Calculated properties

HSE06 gives the (11-20) surface of Sc4Ag2ZnGa (space group R-3m, rhombohedral) (9.5 Å film) a work function of 3.8 eV. r2SCAN+rVV10 gives the (110) surface of MoNiCu2 (space group P4mm, tetragonal) (5.5 Å film) a work function of 4.5 eV. r2SCAN gives the (001) surface of GaAl2PAs2 (space group Immm) (22.7 Å film) a work function of 4.8 eV. LDA gives a thin film exposing the (001) face of SrIrIn2 (about 8 Å thick, with Cd for the outermost In) a work function of 3.4 eV. optB86b-vdW gives the (010) surface of PtPd5 (space group C2/m, monoclinic) (8.2 Å film) a work function of 5.1 eV. vdW-DF2 gives the (110) surface of AgZnTe2 (space group I-42d, tetragonal) (4.4 Å film) a work function of 5.8 eV. HSE06 gives a (001) film of TiTaSn (about 7 Å thick, with Sb for the outermost Sn) a work function of 3.5 eV. PBEsol predicts that the (11-20) surface of CoPt2Cu2 (space group R3m) (8.0 Å film) has a work function of 4.9 eV.